Hf4RhAg (P4/mmm) / r2SCAN+SOC / volume per atom: 19.5 Å³ per atom
Rb₂Li₂SeTe (P4mm) / r2SCAN meta-GGA / volume per atom: 29.5 Å³ per atom
KNaC₂N₂ (C2/c) / PET-OMAD-S (machine-learned potential) / volume per atom: 18.7 Å³ per atom
Hf₂ZrN₂ (C2/m) / r2SCAN+D3(BJ)-ATM / volume per atom: 14.0 Å³ per atom
CsClF₆ (R3̄m), -2% uniaxial strain along [11-20] / HISS / volume per atom: 18.8 Å³ per atom
MgHg₄STe₄ (I4̄m2), -0.75% biaxial strain in the (001) plane / r2SCAN meta-GGA / volume per atom: 33.0 Å³ per atom
NiAu₂Zn (Fm3̄m) / PET-OMat-S (machine-learned potential) / volume per atom: 15.1 Å³ per atom
In₂Al₅P₃As₄ (R3m), -4.5% uniaxial strain along [0001] / GGA-PBEsol / volume per atom: 22.6 Å³ per atom
InCu2Bi (Pmmn) / GGA-PBEsol / volume per atom: 19.4 Å³ per atom
Sc₂HfN (Immm), -2.4% biaxial strain in the (001) plane / HSE06 hybrid DFT / volume per atom: 17.6 Å³ per atom
LaNi₃Zn₂ (Cmmm) / r2SCAN meta-GGA / volume per atom: 15.2 Å³ per atom
1T-HfSe₂, at 1 GPa / SCAN+rVV10 / volume per atom: 24.3 Å³ per atom
Ag₂HgO₄ (I4₁/a) / GGA-PBEsol / volume per atom: 12.7 Å³ per atom
Ca2Ge3 (C2/m) / GGA-PBEsol / volume per atom: 23.6 Å³ per atom
CaCo₂SiP (I4mm) / optB88-vdW / volume per atom: 14.6 Å³ per atom
HfTi₃Mo₂Pt₂ (I4mm), -1.2% biaxial strain in the (110) plane / r2SCAN meta-GGA / volume per atom: 16.1 Å³ per atom